Simulation summary

polar orthorhombic ZrO$_{2}$ (space group 29) with cation-site Lu at 6.25% and compensating O vacancies on 1.56% of the O sublattice, lattice-matched to the polar phase's (001) plane under 0% biaxial strain, own minimum-energy orientation, cation disorder from a single Zr$_{30}$Lu$_{2}$O$_{63}$ SQS / HSE06 on r2SCAN+rVV10 geometries (remark: not checked against measurements) / offset of the highest occupied level from that of the polar Pca2_1 film, aligned at the anions 0.00 eV / CBM relative to the polar Pca21 film's CBM, anion-aligned 0.00 eV
antipolar orthorhombic (Pbca) ZrO$_{2}$ doped with 6.25 cat.% Ba, charge-compensated by oxygen vacancies on 3.12% of the O sites, lattice-matched to the polar phase's (111) plane under 0% biaxial strain, own minimum-energy orientation, cation disorder from a single Zr$_{30}$Ba$_{2}$O$_{62}$ SQS / HSE06 on r2SCAN+rVV10 geometries (remark: not checked against measurements) / offset of the highest occupied level from that of the polar Pca2_1 film, aligned at the anions -0.11 eV / CBM relative to the polar Pca21 film's CBM, anion-aligned -0.01 eV
monoclinic (P21/c) Hf0.5Zr0.5O2 with Gd on 12.5% of the cation sites and compensating vacancies on 3.12% of the O sites, clamped to the polar phase's (001) plane at -2% biaxial strain, in its own lowest orientation, one quasi-random Hf14Zr14Gd4O62 cell / HSE06 on r2SCAN+rVV10 geometries (remark: not checked against measurements; 4f levels left out) / offset of the highest occupied level from that of the polar Pca2_1 film, aligned at the anions -0.09 eV / CBM relative to the polar Pca21 film's CBM, anion-aligned -0.19 eV
monoclinic P21/c HfO$_{2}$ with 3.12% anion-site N doping and 1.56% of O sites vacant for charge compensation, epitaxially matched to polar-phase (001) at 0% in-plane biaxial strain, oriented to minimize its own energy, Hf$_{32}$O$_{61}$N$_{2}$ cell / HSE06 on r2SCAN+rVV10 geometries (remark: not checked against measurements) / offset of the highest occupied level from that of the polar Pca2_1 film, aligned at the anions -0.04 eV / CBM relative to the polar Pca21 film's CBM, anion-aligned 0.13 eV
Ba-doped, O-deficient tetragonal Hf$_{0.5}$Zr$_{0.5}$O$_{2}$ (P42/nmc) with Ba on 3.12% of cation sites and compensating vacancies on 1.56% of O sites, lattice-matched to the polar phase's (001) plane under -3% biaxial strain, own minimum-energy orientation, cation disorder from a single Zr$_{16}$Hf$_{15}$BaO$_{63}$ SQS / HSE06 on r2SCAN+rVV10 geometries (remark: not checked against measurements; the tetragonal cell is distorted, and is tetragonal only on average) / offset of the highest occupied level from that of the polar Pca2_1 film, aligned at the anions -0.06 eV / CBM relative to the polar Pca21 film's CBM, anion-aligned 0.08 eV
polar orthorhombic HfO$_{2}$ (space group 29) with cation-site Y at 12.5% and compensating O vacancies on 3.12% of the O sublattice, lattice-matched to the polar phase's (001) plane under +2% biaxial strain, own minimum-energy orientation, cation disorder from a single Hf$_{28}$Y$_{4}$O$_{62}$ SQS / HSE06 on r2SCAN+rVV10 geometries (remark: not checked against measurements) / offset of the highest occupied level from that of the polar Pca2_1 film, aligned at the anions -0.02 eV / CBM relative to the polar Pca21 film's CBM, anion-aligned 0.03 eV
polar orthorhombic HfO$_{2}$ (space group 29) with cation-site Sc at 12.5% and compensating O vacancies on 3.12% of the O sublattice, lattice-matched to the polar phase's (111) plane under +2% biaxial strain, own minimum-energy orientation, cation disorder from a single Hf$_{28}$Sc$_{4}$O$_{62}$ SQS / HSE06 on r2SCAN+rVV10 geometries (remark: not checked against measurements) / offset of the highest occupied level from that of the polar Pca2_1 film, aligned at the anions 0.00 eV / CBM relative to the polar Pca21 film's CBM, anion-aligned 0.00 eV
polar orthorhombic HfO$_{2}$ (space group 29) with cation-site Gd at 6.25% and compensating O vacancies on 1.56% of the O sublattice, lattice-matched to the polar phase's (001) plane under +2% biaxial strain, own minimum-energy orientation, cation disorder from a single Hf$_{30}$Gd$_{2}$O$_{63}$ SQS / HSE06 on r2SCAN+rVV10 geometries (remark: not checked against measurements; 4f levels left out) / offset of the highest occupied level from that of the polar Pca2_1 film, aligned at the anions -0.02 eV / CBM relative to the polar Pca21 film's CBM, anion-aligned 0.04 eV
antipolar orthorhombic (Pbca) HfO$_{2}$ doped with 6.25 cat.% Sc, charge-compensated by oxygen vacancies on 1.56% of the O sites, lattice-matched to the polar phase's (001) plane under +1% biaxial strain, own minimum-energy orientation, cation disorder from a single Hf$_{30}$Sc$_{2}$O$_{63}$ SQS / HSE06 on r2SCAN+rVV10 geometries (remark: not checked against measurements) / offset of the highest occupied level from that of the polar Pca2_1 film, aligned at the anions -0.11 eV / CBM relative to the polar Pca21 film's CBM, anion-aligned 0.00 eV
antipolar orthorhombic (Pbca) Hf$_{0.5}$Zr$_{0.5}$O$_{2}$ doped with 6.25 cat.% Lu, charge-compensated by oxygen vacancies on 1.56% of the O sites, lattice-matched to the polar phase's (111) plane under -2% biaxial strain, own minimum-energy orientation, cation disorder from a single Hf$_{15}$Zr$_{15}$Lu$_{2}$O$_{63}$ SQS / HSE06 on r2SCAN+rVV10 geometries (remark: not checked against measurements) / offset of the highest occupied level from that of the polar Pca2_1 film, aligned at the anions -0.08 eV / CBM relative to the polar Pca21 film's CBM, anion-aligned -0.06 eV
polar orthorhombic (Pca21) HfO2 with Y on 6.25% of the cation sites and compensating vacancies on 1.56% of the O sites, clamped to the polar phase's (111) plane at -3% biaxial strain, in its own lowest orientation, one quasi-random Hf30Y2O63 cell / HSE06 on r2SCAN+rVV10 geometries (remark: not checked against measurements) / offset of the highest occupied level from that of the polar Pca2_1 film, aligned at the anions 0.01 eV / CBM relative to the polar Pca21 film's CBM, anion-aligned 0.81 eV
antipolar orthorhombic Pbca Hf$_{0.5}$Zr$_{0.5}$O$_{2}$, lattice-matched to the polar phase's (101) plane under 0% biaxial strain, own minimum-energy orientation, cation disorder from a single Hf$_{16}$Zr$_{16}$O$_{64}$ SQS / HSE06 on r2SCAN+rVV10 geometries (remark: not checked against measurements) / offset of the highest occupied level from that of the polar Pca2_1 film, aligned at the anions -0.11 eV / CBM relative to the polar Pca21 film's CBM, anion-aligned -0.18 eV
antipolar orthorhombic (Pbca) HfO$_{2}$ doped with 12.5 cat.% Gd, charge-compensated by oxygen vacancies on 3.12% of the O sites, lattice-matched to the polar phase's (111) plane under +2% biaxial strain, own minimum-energy orientation, cation disorder from a single Hf$_{28}$Gd$_{4}$O$_{62}$ SQS / HSE06 on r2SCAN+rVV10 geometries (remark: not checked against measurements; 4f levels left out) / offset of the highest occupied level from that of the polar Pca2_1 film, aligned at the anions -0.07 eV / CBM relative to the polar Pca21 film's CBM, anion-aligned 0.20 eV
polar orthorhombic (Pca21) HfO2 with Ti on 12.5% of the cation sites, clamped to the polar phase's (111) plane at -2% biaxial strain, in its own lowest orientation, one quasi-random Hf28Ti4O64 cell / HSE06 on r2SCAN+rVV10 geometries (remark: not checked against measurements) / offset of the highest occupied level from that of the polar Pca2_1 film, aligned at the anions 0.00 eV / CBM relative to the polar Pca21 film's CBM, anion-aligned 0.00 eV